Calculated properties

Task: estimate the PBEsol result for trigonal GaAlN<sub>2</sub> [P3m1, #156] (+3% [0001] uniaxial strain, lateral dimensions fixed).
Answer: mean nearest-neighbour distance 1.929 Å, shortest N–neighbor distance in the first coordination shell 1.918 Å and maximum first-shell N–neighbour separation r<sub>max</sub> 1.997 Å

Task: estimate the LDA result for Pt2NiAg2Cu7 [Pmm2] (+2% biaxial strain in the (001) plane, other dimensions held).
Answer: mean nearest-neighbour distance 2.582 Å, shortest Pt–neighbor distance in the first coordination shell 2.567 Å and maximum first-shell Pt–neighbour separation r<sub>max</sub> 2.735 Å

Q: What does PBEsol give for GeSi2O6 [C222] (+2% biaxial strain in the (100) plane, other dimensions held)?
A: The mean nearest-neighbour distance is 1.644 Å, the shortest O–neighbor distance in the first coordination shell is 1.628 Å and the maximum first-shell O–neighbour separation r<sub>max</sub> is 1.746 Å.

Task: estimate the PBEsol result for calcite-type NaNO<sub>3</sub> ([0001]–[11-20] shear strain: +2.25%).
Answer: mean nearest-neighbour distance 1.483 Å, shortest Na–neighbor distance in the first coordination shell 2.380 Å and maximum first-shell Na–neighbour separation r<sub>max</sub> 2.426 Å

Task: estimate the PBEsol result for a 2D sheet of MgBi<sub>2</sub>Se<sub>4</sub>.
Answer: mean nearest-neighbour distance 2.764 Å, distance between the outermost atomic planes 10.31 Å, length of lattice vector a 4.403 Å and average distance from the Bi site to its 4 nearest neighbors 2.794 Å

Q: What does LDA give for monoclinic GeSi<sub>3</sub>O<sub>8</sub> [C2, #5] (+1.6% biaxial strain parallel to (001), zero out-of-plane strain)?
A: The mean nearest-neighbour distance is 1.623 Å, the shortest Si–neighbor distance in the first coordination shell is 1.609 Å and the maximum first-shell Si–neighbour separation r<sub>max</sub> is 1.619 Å.

Q: What does PBE give for hexagonal VB<sub>2</sub> [P6/mmm, #191] (same cell size and shape as TiB<sub>2</sub>)?
A: The mean nearest-neighbour distance is 1.961 Å and the average distance from the V site to its 12 nearest neighbors is 2.380 Å.

Task: estimate the r2SCAN result for monoclinic Ni<sub>8</sub>GeSi<sub>7</sub> [Pm, #6] (+3% biaxial strain parallel to (100), zero out-of-plane strain).
Answer: mean nearest-neighbour distance 2.304 Å, shortest Ni–neighbor distance in the first coordination shell 2.289 Å and maximum first-shell Ni–neighbour separation r<sub>max</sub> 2.902 Å

Q: What does r2SCAN give for orthorhombic SiC [Pmm2, #25] (+2.4% biaxial strain parallel to (010), zero out-of-plane strain)?
A: The mean nearest-neighbour distance is 1.845 Å, the shortest C–neighbor distance in the first coordination shell is 1.611 Å and the maximum first-shell C–neighbour separation r<sub>max</sub> is 1.921 Å.

Q: What does PBE give for tetragonal MnCuCd<sub>2</sub> [P4/mmm, #123] (same cell size and shape as MnCuZn<sub>2</sub>)?
A: The mean nearest-neighbour distance is 2.619 Å and the average distance from the Cd site to its 12 nearest neighbors is 2.659 Å.

Q: What does PBEsol give for rhombohedral In<sub>3</sub>AlP<sub>2</sub>Sb<sub>2</sub> [R3m, #160] (+1% [11-20] uniaxial strain, lateral dimensions fixed)?
A: The mean nearest-neighbour distance is 2.614 Å, the shortest Sb–neighbor distance in the first coordination shell is 2.674 Å and the maximum first-shell Sb–neighbour separation r<sub>max</sub> is 2.792 Å.

Task: estimate the PBEsol result for tetragonal Sn<sub>2</sub>Ge<sub>5</sub>Si [I-42m, #121] (+2% biaxial strain parallel to (001), zero out-of-plane strain).
Answer: mean nearest-neighbour distance 2.525 Å, shortest Si–neighbor distance in the first coordination shell 2.475 Å and maximum first-shell Si–neighbour separation r<sub>max</sub> 2.475 Å